- GaTi3O6 in P63/mcm: r²SCAN+U density 3.53 g/cm³, energy above competing phases 232 meV/atom
- La5Cr5O14 in Pmc21, no. 26: r²SCAN+U volume 12.2 Å³ per atom
- thorium monocarbide in C2/m, no. 12: DFT-r2SCAN net moment 0.08 μB per atom
- Mn2SiO4 in Fddd: DFT-r2SCAN bulk modulus 133 GPa [lab value: Mn2SiO4 (olivine, Pnma): bulk modulus = 128.8 GPa (single crystal, 298 K, adiabatic, Hill average of single-crystal constants, resonance)]
- HgW6O18 in Pmc21, no. 26: DFT-HSE06 theoretical band gap 0.74 eV
- Cs2Cd3S6 (001) in C2/c, no. 15: r²SCAN+rVV10 (remark: perhaps lowered by a distortion) surface energy 0.32 J/m²
- CaLa2ZrSe6 in P21/c, no. 14: r²SCAN+rVV10 theoretical band gap 1.58 eV
- Ga5C4 in P-1, no. 2: DFT-r2SCAN energy of formation 0.09 eV per atom